Calculated properties

r2SCAN meta-GGA predicts that a neutral hydrogen vacancy in cubic Mg2RuH6 (magnesium ruthenium hydride) (Fm-3m) (periodic cell with 72 atoms) has a calculated widest gap near the Fermi level of 0.920 eV and a calculated gap between filled and empty levels of 0.912 eV.
HSE06 hybrid DFT predicts that a neutral gallium vacancy (11-fold site) in rhombohedral intermetallic ScIr2Ga4 (R-3m) (supercell size: 49 atoms, reference: pure elements) (remark: doubtful: it includes the strain energy of another functional's geometry) has a formation energy of 1.87 eV.